Calculated properties

crystal & symmetry & system & method & remark & result & experimental value \\
\hline
V$_{2}$AuC & R3m & - & PET-OMAD-S (machine-learned potential) & - & c$_{44}$ 71.16 GPa; Voigt-Reuss-Hill Poisson ratio ν$_{VRH}$ 0.331; polycrystalline longitudinal sound velocity 5.281 km s⁻¹; shear sound speed (polycrystalline) 2.654 km s⁻¹; elastic Debye temperature θ$_{D}$ 386.1 K & - \\
Mg2SeTe & P3m1 & -1.5% biaxial strain in the (0001) plane, other dimensions held & HSE & - & theoretical minimum direct band gap 2.655 eV & - \\
dimolybdenum carbide & R$\bar{3}$m & - & r²SCAN & - & resistivity ρ at 300 K 14.3 μΩ-cm & Mo2C (phase not stated): resistivity 71 μΩ cm \\
VNO$_{2}$F$_{6}$ & Cmmm & at a pressure of 4 GPa & HSE06+D3(BJ) & - & theoretical band gap E$_{g}$ 5.17 eV & - \\
FeCo$_{4}$Mn & P6/mmm & under uniaxial strain of -2.4% in the [0001] direction & PBEsol+SOC & doubtful & net magnetization 0.09 Bohr magnetons per atom & - \\
BeAl2Te3Se & P1 & +3% uniaxial strain along [100], other dimensions held & PET-MAD-S 1.6 (machine-learned potential) & - & total energy per atom referenced to zero strain 4.637 meV per atom; uniaxial normal stress (compression negative) 1.774 GPa & - \\
KNbO3 & Amm2 & -1.2% biaxial strain in the (001) plane & GGA-PBEsol & - & theoretical minimum direct band gap 2.820 eV & - \\
Si$_{4}$C$_{3}$Ge & I$\bar{4}$2m & under uniaxial strain of +0.5% in the [110] direction & r²SCAN & without LO-TO splitting & highest Γ-point phonon frequency 730 cm⁻¹ & - \\
Cs$_{2}$Rb$_{2}$BeAs$_{2}$ & R$\bar{3}$m & - & BEEF-vdW & - & orientationally averaged effective hole mass (harmonic average) 1.565 m_e; G$_{H}$ 5.05 GPa; Hill-averaged Young's modulus 13.32 GPa; c$_{11}$ 20.94 GPa; c$_{12}$ 8.87 GPa; c$_{13}$ 6.28 GPa & - \\
BaCoS$_{2}$O$_{8}$ & C2/m & - & HSE & - & mean atomic volume 14.2 Å3/atom & - \\
AuAlS$_{2}$ & I$\bar{4}$2d & - & r²SCAN & - & theoretical band gap E$_{g}$ 1.27 eV & - \\
Ga$_{5}$N$_{3}$PAs & Imm2 & - & r²SCAN & - & mean atomic volume 14.8 Å3/atom & - \\